Q: What does r2SCAN+rVV10 give for barium atom replacing molybdenum in a free-standing 2H-MoS2 monolayer (remark: the same atoms are lower as another defect; a lower bound, as the guest's own compounds aren't counted; not checked against measurements)?
A: The E_form of the neutral defect, Mo-rich, Ba reference: bcc bulk is 5.36 eV and the E_form of the neutral defect, S-rich, Ba reference: bcc bulk is 2.59 eV.

Q: What does HSE give for sulfur atom replacing tungsten in a free-standing 2H-WS2 monolayer (remark: not checked against measurements)?
A: The formation energy when neutral (from α-S and bcc W) is 6.94 eV, the E_f (q = 0, W-rich) is 8.31 eV and the E_f (q = 0, S-rich) is 4.19 eV.